r²SCAN run on YSc2In3 [P4/mmm] finished: ρ_0 × λ (∥ c) = 35.22 10⁻¹⁶ Ω m²
r²SCAN run on Ba2Li [I4/mcm], fixed Ba2Zn cell finished: ρ_0 × λ (∥ c) = 14.88 10⁻¹⁶ Ω m²